DFT results

Within DFT (PBE), Ga13 Mn7 Ni6 in R-3m is found to have a volume of 14 Å³ per atom.